DFT results

Gd3WO6Cl3 (#176); PBE+U; highest spin magnetic moment among all atomic sites: 6.840 μB
GdZnTl (#194), biaxially strained by +0.8% in the (0001) plane; PBEsol; highest spin magnetic moment among all atomic sites: 6.891 μB; average in-plane stress (tensile positive): 1.098 GPa
Ca5V2BiO10 (#1); r2SCAN; highest spin magnetic moment among all atomic sites: 1.640 μB
NiGa2O4 (R3m); PBEsol; highest spin magnetic moment among all atomic sites: 1.425 μB
Mn3TeO6 (R-3), -2.25% biaxial strain in the (11-20) plane; HSE06 (remark: not the ground state); highest spin magnetic moment among all atomic sites: 4.582 μB
Mn2InAsO6 (#63); r2SCAN; highest spin magnetic moment among all atomic sites: 4.510 μB
Hf2ZrVO8 (#65), biaxially strained by -1.2% in the (001) plane; SCAN; highest spin magnetic moment among all atomic sites: 0.983 μB
Ca4Fe6MoO16 (#42); PBE+U; highest spin magnetic moment among all atomic sites: 4.210 μB
Ru4CoNiAl6 (#65); r2SCAN; highest spin magnetic moment among all atomic sites: 0.848 μB
CrOsO5 (C2/c); PBE+U; highest spin magnetic moment among all atomic sites: 1.980 μB
Pb3Ru2O7 (#139); PBEsol (remark: doubtful); highest spin magnetic moment among all atomic sites: 0.545 μB
Ni4Ti2V2Ge7 (I4/mmm); PBE; highest spin magnetic moment among all atomic sites: 0.610 μB